Ba2Mg2As2O [P63/mmc, hexagonal] was studied in r2SCAN+rVV10, where its energy above the convex hull equals 67 meV per atom, its atomization energy per atom equals 4.14 eV atom⁻¹ and its ρ equals 4.69 g/cc.
Within r²SCAN, ScTiCu4Zn2 [P4/mmm, tetragonal] is found to have a Fermi-level DOS projected onto Sc 3d orbitals (per eV per Sc atom) of 0.96, a Fermi-level DOS projected onto Ti 3d orbitals (per eV per Ti atom) of 1.45, a Fermi-level DOS projected onto Cu 3d orbitals (per eV per Cu atom) of 0.12 and a Fermi-level DOS projected onto Zn 3d orbitals (per eV per Zn atom) of 0.013.